First-principles data

gas-phase dissociative ionization e⁻ + In(CH2tBu)Cl2 → InCl2⁺ + CH2tBu + 2 e⁻ by PBE0-D3(BJ)//ωB97X-D3(BJ) (remark: not checked against measurements) → thermochemical threshold energy at 0 K 10.68 eV
the gas-phase dissociative ionization e⁻ + Ti(NEt2)2 → Ti(NEt2) + NEt2⁺ (rearranged) + 2 e⁻ by B2GP-PLYP-D3(BJ)//ωB97X-D3(BJ) (remark: not checked against measurements; a ground state's spin is unsure; an electronic state is unsure) → thermochemical threshold energy at 0 K 8.71 eV
gas-phase dissociative electron attachment e⁻ + SnHMe3 → SnHMe2⁻ + CH3 by CCSD(T)//ωB97X-D3(BJ) (remark: not checked against measurements) → thermochemical threshold energy at 0 K 1.33 eV
electron-attachment-induced NiPr₂ loss from gas-phase AlH₂(NiPr₂) giving AlH₂⁻ by r2SCAN-D4//ωB97X-D3(BJ) (remark: not checked against measurements) → thermochemical threshold energy at 0 K 2.74 eV
the gas-phase dissociative electron attachment e⁻ + Ni(dmamp)2 → Ni(dmamp) + dmamp⁻, dmamp: 1-dimethylamino-2-methyl-2-propoxo by ωB97M-V//ωB97X-D3(BJ) (remark: not checked against measurements) → thermochemical threshold energy at 0 K 2.61 eV
gas-phase dissociative ionization e⁻ + pyrimidine → C4H3N2 (SMILES [c]1cncnc1) + H⁺ + 2 e⁻ by ωB97M-V//ωB97X-D3(BJ) → thermochemical threshold energy at 0 K 18.38 eV
the gas-phase dissociative electron attachment e⁻ + SiHF3 → SiF3 + H⁻ by CCSD(T)//ωB97X-D3(BJ) (remark: not checked against measurements) → thermochemical threshold energy at 0 K 3.57 eV
gas-phase dissociative electron attachment e⁻ + nBuSH → CH2CH2SH⁻ (as loosely held pieces) + C2H5, parent molecule: 1-butanethiol by r2SCAN-D4//ωB97X-D3(BJ) (remark: not checked against measurements) → thermochemical threshold energy at 0 K 1.48 eV
the gas-phase ion-pair formation e⁻ + BrCl → Br⁺ + Cl⁻ + e⁻ by B2GP-PLYP-D3(BJ)//ωB97X-D3(BJ) (remark: not checked against measurements) → thermochemical threshold energy at 0 K 10.21 eV
the gas-phase dissociative electron attachment e⁻ + CoH2Cl → CoH2⁻ + Cl by CCSD(T)//ωB97X-D3(BJ) (remark: not checked against measurements; some of this molecule's thresholds have a large triples correction; a ground state's spin is unsure; a species has a lower, rearranged form) → thermochemical threshold energy at 0 K 1.24 eV
Al⁺ + H + 2e⁻ channel of gas-phase AlH electron ionization by PBE0-D3(BJ)//ωB97X-D3(BJ) (remark: not checked against measurements) → thermochemical threshold energy at 0 K 8.97 eV
the gas-phase dissociative ionization e⁻ + SbF5 → SbF4⁺ + F + 2 e⁻ by PBE0-D3(BJ)//ωB97X-D3(BJ) (remark: not checked against measurements) → thermochemical threshold energy at 0 K 14.00 eV
the gas-phase ion-pair formation e⁻ + Mo(NtBu)Me → MoMe⁻ + NtBu⁺ (rearranged) + e⁻ by r2SCAN-D4//ωB97X-D3(BJ) (remark: not checked against measurements) → thermochemical threshold energy at 0 K 9.60 eV
dissociative electron attachment to gas-phase RhH(CO) yielding H⁻ and Rh(CO) by B2GP-PLYP-D3(BJ)//ωB97X-D3(BJ) (remark: not checked against measurements) → thermochemical threshold energy at 0 K 2.22 eV
gas-phase ion-pair formation e⁻ + AlMe2(acac) → AlMe2⁺ + acac⁻ + e⁻, acac: acetylacetonato by PBE0-D3(BJ)//ωB97X-D3(BJ) (remark: not checked against measurements) → thermochemical threshold energy at 0 K 9.25 eV
the gas-phase dissociative electron attachment e⁻ + ZnMe(OSiH3) → ZnMe⁻ + SiH3O by ωB97M-V//ωB97X-D3(BJ) (remark: not checked against measurements) → thermochemical threshold energy at 0 K 3.85 eV
the gas-phase dissociative electron attachment e⁻ + CHF2CF2 → C2HF3⁻ + F, parent molecule: 1,1,2,2-tetrafluoroethyl radical by r2SCAN-D4//ωB97X-D3(BJ) (remark: not checked against measurements) → thermochemical threshold energy at 0 K 3.21 eV
gas-phase dissociative electron attachment e⁻ + Ta(NEt)Cl3 → TaCl3⁻ + NEt by B2GP-PLYP-D3(BJ)//ωB97X-D3(BJ) (remark: not checked against measurements; a ground state's spin is unsure) → thermochemical threshold energy at 0 K 5.26 eV
Mo(OH)⁻ + Cl dissociation channel of electron attachment to an isolated MoCl(OH) molecule by PBE0-D3(BJ)//ωB97X-D3(BJ) (remark: not checked against measurements) → thermochemical threshold energy at 0 K 3.70 eV
reaction GeHI(g) + e⁻ → GeH⁺(g) + I(g) + 2e⁻ by r2SCAN-D4//ωB97X-D3(BJ) (remark: not checked against measurements) → thermochemical threshold energy at 0 K 10.87 eV
electron-impact fragmentation of Zr(OH)₄ gas into the positive ion Zr(OH)₃⁺ and the negative ion OH⁻ by CCSD(T)//ωB97X-D3(BJ) (remark: not checked against measurements) → thermochemical threshold energy at 0 K 10.03 eV
W(OH)⁻ + F dissociation channel of electron attachment to an isolated WF(OH) molecule by B2GP-PLYP-D3(BJ)//ωB97X-D3(BJ) (remark: not checked against measurements; a ground state's spin is unsure) → thermochemical threshold energy at 0 K 5.64 eV
gas-phase dissociative electron attachment e⁻ + BeMe → Be + CH3⁻ by r2SCAN-D4//ωB97X-D3(BJ) (remark: not checked against measurements) → thermochemical threshold energy at 0 K 2.51 eV
gas-phase dissociative electron attachment e⁻ + GeCl3(NHMe) → GeCl3 + NHMe⁻ by B2GP-PLYP-D3(BJ)//ωB97X-D3(BJ) (remark: not checked against measurements) → thermochemical threshold energy at 0 K 2.99 eV